reactant-complex minimum on the gas-phase potential energy surface for the oxidative addition MoI<sub>4</sub> + N<sub>2</sub>H<sub>4</sub> → Mo(NH<sub>2</sub>)<sub>2</sub>I<sub>4</sub>, S = 1; ωB97X-D3(BJ); scissile N–N bond distance 1.45 Å; Mayer bond order of the nitrogen–nitrogen bond that breaks during the reaction 1.03; Mo-N distance, shorter of the reaction's new bonds 2.27 Å; Mo–N bond order (Mayer) for the shorter of the bonds formed in the reaction 0.45; internuclear distance R(Mo–N) for the longer bond formed on going from reactants to products 3.27 Å; molybdenum–nitrogen Mayer bond order for the longer bond formed during the reaction 0.03